BaBeF₄ in I4₁/amd by r2SCAN+rVV10 => low-frequency dielectric constant 6
SrSn₂Cl₆ in P3 by r2SCAN+rVV10 => net magnetization 0.0 μ_B/atom
HgPtSeS in P2₁ by r2SCAN+rVV10 => calculated smallest direct band-gap energy E_g,dir 1.45 eV
ScNiAs in P6₃mc by r2SCAN+rVV10 => density 6.47 g/cm³, cohesive energy (E_coh) 5.14 eV per atom, DOS at E_F 0.087 per eV per atom